Calculated properties

PET-OMat-S (machine-learned potential) run on Ti-Mo-Pt-Al compound TiMoPtAl₅ (Pmm2, no. 25) finished: formation energy from the elements = -0.5 eV/atom
SevenNet-0 (machine-learned potential) run on Ge3Se4O2 (P1) finished: vt (polycrystal) = 1.703 km/s, elastic-constant Debye temperature TD = 193.9 K
DFT (LDA) run on lithium ruthenium bismuth oxide LiRuBi₂O₆ (R3, no. 146) (remark: not the ground state) finished: magnetic moment = 0.1 μ_B/atom
DFT-PBEsol run on ordered AgBr₀.₂I₀.₈ (I4/mmm, no. 139), -2% biaxial strain in the (110) plane finished: V/N = 26 Å³/atom